Computed values

| crystal | system | theory | remark | ε(+1/-1) − E_VBM, a-InGaZnO4 [eV] |
|---|---|---|---|---|
| near-interfacial V_O defect with one N atom added, a-SiO2 on a-InGaZnO4 | 3.3 Å deep in a-InGaZnO4, measured from interface 1 | HSE06 hybrid DFT | one site in one model; the glass itself may hold the carrier; includes a wider rearrangement of the stack; its depth differs with its charge; this method missed its lab check | 2.14 |